DFT results

## amorphous HfO2 on amorphous In3GaZn2O8, Zn atom (bonded to 4 O at 1.86 to 2.02 Å; 2.0 Å from the defect's centre; 1.9 Å into the amorphous In3GaZn2O8 from the interface) at N on O's site with added H (charge +5; spin moment 1 μB; 1.8 Å into the amorphous In3GaZn2O8 from the interface) in a stack
PBEsol ΔSCF on HSE06 geometries results
remark: atoms' shifts narrowly missed their lab check; one small model of the interface; includes a wider rearrangement of the stack; atoms move off their sites
initial-state part of the Zn 2p shift (relative to the same atom without the defect): 1.10 eV
final-state (screening) part of the Zn 2p shift (relative to the same atom without the defect): -0.03 eV